DFT results

| crystal | symmetry | case | theory | remark | highest-frequency Γ mode without LO–TO splitting [cm⁻¹] |
|---|---|---|---|---|---|
| In4AsSb3 | Pmm2, No. 25 | under biaxial strain of +1% in the (001) plane | DFT-PBEsol | without LO-TO splitting | 199 |